Computed values

r²SCAN predicts that AlN(0001̄) contacted by NbB₂ has a specific interfacial energy of 1.85 J m-2.
r²SCAN predicts that a Pt₃Ni/a-Al₂O₃ stack (remark: a learned potential made the glass) has an electrode work function (WF) after interface cleavage of 5.268 eV and a rigid work of separation of 1.393 J m-2.
r2SCAN+rVV10 gives C2/m Ni3Sn4(001) on Fm-3m Co2MnGa(100) a work of separation per unit area of 3.87 J m-2, a minimum interfacial distance of 2.38 Å and a contact potential difference of 0.04 eV.
r2SCAN+rVV10 gives the polar orthorhombic hafnia-structured ZrO₂(110)/Os(0001) interface (remark: this method failed a lab check: a work of adhesion's change between two substrates) an interface separation energy of 1.95 J m-2, a W_adh (upper limit 2 × metal surface energy) of 1.95 J m-2 and a contact angle (CA) of 118 degrees.